Simulation summary

r2SCAN meta-GGA gives orthorhombic KCuHfS3 in Cmcm, no. 63 (temp. 300 K) a v_median of heat carriers along the axis of smallest κ of 1.4 km/s and a median relaxation time of heat-carrying phonons along the lowest-κ direction of 14 ps.
HSE06 hybrid DFT gives the In 3d5/2 photoelectron line of epsilon-InSe in P-6m2, no. 187 a binding energy relative to the valence band maximum of 441.77 eV.